{"formula": "Mo2AlC MAX phase", "sg": "P63/mmc", "case": "neutral Al vacancy", "xc": "DFT-r2SCAN", "total magnetic moment difference (cell with one vacancy minus perfect cell) [μB]": 0.00}